DFT results

Calculations on a thin (001)-oriented layer of Ni₃Rh₂ (approx. thickness: 13 Å, orientation: {110} (parent cubic basis), substitution: Cu for outermost Ni) with DFT (PBEsol) yield a total magnetic moment per atom of 0.25 Bohr magnetons per atom.
With DFT (r2SCAN), we obtain for Co₁₂WTa₂ in I4/m a total magnetic moment per atom of 1.09 Bohr magnetons per atom.
With HSEsol, we obtain for AgAuMn in I4mm a total magnetic moment per atom of 1.43 Bohr magnetons per atom.
With DFT-LDA, we obtain for MnCoSn4 in I422 a total magnetic moment per atom of 0.36 Bohr magnetons per atom.
With HSEsol, we obtain for the (010) facet of Cu₇Co in P2₁/m (3.7 Å thick) (remark: doubtful: the result may owe much to the strain of another method's geometry) a total magnetic moment per atom of 0.28 Bohr magnetons per atom.
With N12, we obtain for VAl₂O₅ in Cmcm a total magnetic moment per atom of 0.12 Bohr magnetons per atom.
With BLYP, we obtain for GaNiSi₂O₆ in R3 a total magnetic moment per atom of 0.12 Bohr magnetons per atom.
With r2SCAN+rVV10, we obtain for the (001) facet of MoNaF₆ in Fm-3m (8.4 Å thick) a total magnetic moment per atom of 0.12 Bohr magnetons per atom.
With DFT (PBEsol), we obtain for Pt₄Pd₄Fe in C2/m a total magnetic moment per atom of 0.53 Bohr magnetons per atom.
Calculations on the (100) surface of Pt2NiZn in I4/mmm (5.8 Å film) with hybrid DFT (HSE06) yield a total magnetic moment per atom of 0.45 Bohr magnetons per atom.
With DFT (r2SCAN), we obtain for the (001) surface of GdTiO3 in Pnma (5.3 Å film) (remark: doubtful: the cells may be in different spin or electronic states, so their differences needn't come from the stated change) a total magnetic moment per atom of 1.58 Bohr magnetons per atom.
With hybrid DFT (HSE06), we obtain for a thin (0001)-oriented layer of Ga₂Mn₂Si (~10 Å thick, indexed on the ordered crystal's axes, outermost Ga replaced by In) a total magnetic moment per atom of 1.40 Bohr magnetons per atom.